Computed values

Crystal & Space group & System & Method & Remark & γ_surf [J m⁻²] \\
\hline
L10 CoPt & P4/mmm & (110) surface, 9.4 Å film & PBE & doubtful: it includes the strain energy of another functional's geometry & 2.14 \\
tetragonal RuNiGe2 & P4/mmm, #123 & (110)-oriented surface, slab thickness = 6.4 Å & r²SCAN & doubtful: it includes the strain energy of another functional's geometry & 0.77 \\